First-principles data

LaFeN2 (lanthanum iron nitride) (P3_121)
functional: DFT (r2SCAN)
electron density of states mass: 2.7 m_e
effective density of conduction states at 300 K: 1.1e+20 per cm³
distance to the next conduction band of its spin: 0.00 eV
hole mass: 4.4 m_e
hole density of states mass: 7.8 m_e
effective density of valence states at 300 K: 5.5e+20 per cm³

MgGaVO4 (P4122)
functional: r²SCAN+U
electron density of states mass: 4.3 m_e
effective density of conduction states at 300 K: 2.2e+20 per cm³
distance to the next conduction band of its spin: 0.00 eV
hole mass: 12 m_e
hole density of states mass: 7.9 m_e
effective density of valence states at 300 K: 5.6e+20 per cm³

SrZnO2 (I-42d)
functional: DFT (r2SCAN)
electron density of states mass: 0.36 m_e
effective density of conduction states at 300 K: 5.4e+18 per cm³
distance to the next conduction band: 2.35 eV
hole mass: 1.7 m_e
hole density of states mass: 1.9 m_e
effective density of valence states at 300 K: 6.4e+19 per cm³

K2HoPuO6 (potassium holmium plutonium oxide) (Fm-3m)
functional: DFT (r2SCAN)
electron density of states mass: 20 m_e
effective density of conduction states at 300 K: 2.3e+21 per cm³
distance to the next conduction band of its spin: 0.00 eV
hole mass: 5.3 m_e
hole density of states mass: 27 m_e
effective density of valence states at 300 K: 3.6e+21 per cm³

strontium selenogallate (I422)
functional: r²SCAN+rVV10
electron density of states mass: 0.34 m_e
effective density of conduction states at 300 K: 4.9e+18 per cm³
distance to the next conduction band: 2.05 eV
hole mass: 0.81 m_e
hole density of states mass: 2.5 m_e
effective density of valence states at 300 K: 1e+20 per cm³

Li2CeBr6 (lithium cerium bromide) (P-31m)
functional: r²SCAN+rVV10
electron density of states mass: 43 m_e
effective density of conduction states at 300 K: 7e+21 per cm³
distance to the next conduction band: 0.16 eV
hole mass: 3.0 m_e
hole density of states mass: 5.2 m_e
effective density of valence states at 300 K: 3e+20 per cm³

Rb3FeSe4 (rubidium iron selenide) (C2)
functional: r²SCAN+rVV10
electron density of states mass: 12 m_e
effective density of conduction states at 300 K: 1.1e+21 per cm³
distance to the next conduction band of its spin: 0.00 eV
hole mass: 2.3 m_e
hole density of states mass: 2.4 m_e
effective density of valence states at 300 K: 9.1e+19 per cm³

HfBr2Cl6 (C2/c)
functional: r²SCAN+rVV10
electron density of states mass: 9.5 m_e
effective density of conduction states at 300 K: 7.3e+20 per cm³
distance to the next conduction band: 0.00 eV
hole mass: 4.8 m_e
hole density of states mass: 4.7 m_e
effective density of valence states at 300 K: 2.5e+20 per cm³

C18H36I20N4 (P-1)
functional: r²SCAN+rVV10
electron density of states mass: 2.5 m_e
effective density of conduction states at 300 K: 9.7e+19 per cm³
distance to the next conduction band: 0.20 eV
hole mass: 2.2 m_e
hole density of states mass: 3.8 m_e
effective density of valence states at 300 K: 1.8e+20 per cm³

RbCaCoCl5 (rubidium calcium cobalt chloride) (C2/c)
functional: r²SCAN+U+rVV10
electron density of states mass: 7.6 m_e
effective density of conduction states at 300 K: 5.2e+20 per cm³
distance to the next conduction band of its spin: 0.00 eV
distance to the conduction bottom of the other spin: 1.57 eV
hole mass: 12 m_e
hole density of states mass: 9.7 m_e

C2H7Cl2MnNO2 (C2/c)
functional: r²SCAN+U+rVV10
electron density of states mass: 8.4 m_e
effective density of conduction states at 300 K: 6.1e+20 per cm³
distance to the next conduction band of its spin: 0.00 eV
hole mass: 22 m_e
hole density of states mass: 15 m_e
effective density of valence states at 300 K: 1.5e+21 per cm³

Na2HTeSO5F3 (P2_1/c)
functional: DFT (r2SCAN)
electron density of states mass: 4.0 m_e
effective density of conduction states at 300 K: 2e+20 per cm³
distance to the next conduction band: 0.05 eV
hole mass: 17 m_e
hole density of states mass: 12 m_e
effective density of valence states at 300 K: 1.1e+21 per cm³

K2Te4O9 (P2_1/c)
functional: DFT (r2SCAN)
electron density of states mass: 2.8 m_e
effective density of conduction states at 300 K: 1.2e+20 per cm³
distance to the next conduction band: 0.00 eV
hole mass: 3.5 m_e
hole density of states mass: 4.2 m_e
effective density of valence states at 300 K: 2.2e+20 per cm³

Gd3NbO4S3 (Pna2_1)
functional: DFT (r2SCAN)
electron density of states mass: 14 m_e
effective density of conduction states at 300 K: 1.3e+21 per cm³
distance to the next conduction band of its spin: 0.00 eV
hole mass: 1.2 m_e
hole density of states mass: 1.9 m_e
effective density of valence states at 300 K: 6.6e+19 per cm³

K3Ti8O17 (potassium titanium oxide) (Cm)
functional: r²SCAN+U
electron density of states mass: 5.1 m_e
effective density of conduction states at 300 K: 2.9e+20 per cm³
distance to the next conduction band of its spin: 0.05 eV
distance to the conduction bottom of the other spin: 0.02 eV
hole mass: 18 m_e
hole density of states mass: 7.4 m_e

Cu2In2TeS3 (C2)
functional: DFT (r2SCAN)
electron density of states mass: 0.080 m_e
effective density of conduction states at 300 K: 5.7e+17 per cm³
distance to the next conduction band: 1.68 eV
hole mass: 0.88 m_e
hole density of states mass: 1.3 m_e
effective density of valence states at 300 K: 3.9e+19 per cm³

C10H12F6NO2P (P-1)
functional: r²SCAN+rVV10
electron density of states mass: 4.3 m_e
effective density of conduction states at 300 K: 2.2e+20 per cm³
distance to the next conduction band: 0.06 eV
hole mass: 12 m_e
hole density of states mass: 9.3 m_e
effective density of valence states at 300 K: 7.1e+20 per cm³

ordered Mg0.5Zn0.5O (P3m1)
functional: DFT (r2SCAN)
electron density of states mass: 0.29 m_e
effective density of conduction states at 300 K: 3.8e+18 per cm³
hole mass: 3.5 m_e
hole density of states mass: 5.6 m_e
effective density of valence states at 300 K: 3.4e+20 per cm³
distance to the next valence band: 0.00 eV

C13H9N3O6S4 (P-1)
functional: r²SCAN+rVV10
electron density of states mass: 12 m_e
effective density of conduction states at 300 K: 1e+21 per cm³
distance to the next conduction band: 0.00 eV
hole mass: 6.3 m_e
hole density of states mass: 4.3 m_e
effective density of valence states at 300 K: 2.2e+20 per cm³

ordered Ba0.25Sr0.75S (P4/mmm)
functional: r²SCAN+rVV10
electron density of states mass: 0.66 m_e
effective density of conduction states at 300 K: 1.3e+19 per cm³
distance to the next conduction band: 0.00 eV
hole mass: 0.84 m_e
hole density of states mass: 2.2 m_e
effective density of valence states at 300 K: 7.9e+19 per cm³

Cs8Fe2O7 (cesium iron oxide) (P2_1/c)
functional: r²SCAN+U
electron density of states mass: 0.51 m_e
effective density of conduction states at 300 K: 9.2e+18 per cm³
distance to the next conduction band of its spin: 0.17 eV
hole mass: 23 m_e
hole density of states mass: 13 m_e
effective density of valence states at 300 K: 1.2e+21 per cm³

EuBi3O4Cl4 (Pmm2)
functional: r²SCAN+rVV10
electron density of states mass: 4.3 m_e
effective density of conduction states at 300 K: 2.3e+20 per cm³
distance to the next conduction band of its spin: 2.91 eV
distance to the conduction bottom of the other spin: 2.99 eV
hole mass: 1.7 m_e
hole density of states mass: 3.1 m_e

Dy5Tc2O12 (dysprosium technetium oxide) (C2/m)
functional: DFT (r2SCAN)
electron density of states mass: 8.3 m_e
effective density of conduction states at 300 K: 6e+20 per cm³
distance to the next conduction band of its spin: 0.94 eV
hole mass: 4.5 m_e
hole density of states mass: 5.4 m_e
effective density of valence states at 300 K: 3.2e+20 per cm³

Cs3LaCe2Te6 (cesium lanthanum cerium telluride) (C2/m)
functional: r²SCAN+rVV10
electron density of states mass: 23 m_e
effective density of conduction states at 300 K: 2.7e+21 per cm³
distance to the next conduction band of its spin: 0.00 eV
hole density of states mass: 28 m_e
effective density of valence states at 300 K: 3.7e+21 per cm³
distance to the next valence band of its spin: 0.82 eV

Cs3GdV2O8 (cesium gadolinium vanadium oxide) (P-3m1)
functional: DFT (r2SCAN)
electron density of states mass: 1.3 m_e
effective density of conduction states at 300 K: 3.9e+19 per cm³
distance to the next conduction band of its spin: 0.00 eV
distance to the conduction bottom of the other spin: 0.11 eV
hole mass: 5.2 m_e
hole density of states mass: 5.5 m_e

Cs2U3Se8 (C2/m)
functional: r²SCAN+rVV10
electron density of states mass: 3.6 m_e
effective density of conduction states at 300 K: 1.7e+20 per cm³
distance to the next conduction band of its spin: 0.33 eV
distance to the conduction bottom of the other spin: 0.35 eV
hole mass: 1.3 m_e
hole density of states mass: 2.8 m_e

NaV2O4 (sodium vanadium oxide) (C2/c)
functional: r²SCAN+U
electron density of states mass: 4.7 m_e
effective density of conduction states at 300 K: 2.6e+20 per cm³
distance to the next conduction band of its spin: 0.00 eV
distance to the conduction bottom of the other spin: 0.93 eV
hole mass: 2.2 m_e
hole density of states mass: 1.7 m_e

TlSrLaCuO5 (P4mm)
functional: DFT (r2SCAN)
electron density of states mass: 2.9 m_e
effective density of conduction states at 300 K: 1.2e+20 per cm³
distance to the next conduction band of its spin: 0.33 eV
hole mass: 0.57 m_e
hole density of states mass: 2.5 m_e
effective density of valence states at 300 K: 9.8e+19 per cm³

Cs2DyTmSe4 (cesium dysprosium thulium selenide) (P2/m)
functional: r²SCAN+rVV10
electron density of states mass: 1.1 m_e
effective density of conduction states at 300 K: 2.9e+19 per cm³
distance to the next conduction band: 0.00 eV
hole mass: 0.71 m_e
hole density of states mass: 1.5 m_e
effective density of valence states at 300 K: 4.5e+19 per cm³

Cs2PdIrO4 (cesium palladium iridium oxide) (Amm2)
functional: DFT (r2SCAN)
electron density of states mass: 28 m_e
effective density of conduction states at 300 K: 3.6e+21 per cm³
distance to the next conduction band of its spin: 0.02 eV
hole mass: 3.3 m_e
hole density of states mass: 11 m_e
effective density of valence states at 300 K: 9.3e+20 per cm³

KCo5S8 (C2/m)
functional: DFT (r2SCAN)
electron density of states mass: 5.3 m_e
effective density of conduction states at 300 K: 3.1e+20 per cm³
distance to the next conduction band: 0.12 eV
hole mass: 1.5 m_e
hole density of states mass: 3.4 m_e
effective density of valence states at 300 K: 1.6e+20 per cm³

MgIrF6 (magnesium iridium fluoride) (P312)
functional: DFT (r2SCAN)
electron density of states mass: 39 m_e
effective density of conduction states at 300 K: 6.2e+21 per cm³
distance to the next conduction band of its spin: 2.55 eV
hole mass: 27 m_e
hole density of states mass: 33 m_e
effective density of valence states at 300 K: 4.7e+21 per cm³